First-principles data

Crystal	Symmetry	Method	Volume [Å3/atom]
SiGe	R3m, No. 160	PET-OMat-S (machine-learned potential)	22.0